Simulation summary

Task: estimate the r²SCAN result for IrAu2Zn6 [C2/m].
Answer: theoretical E_gap 0.0 eV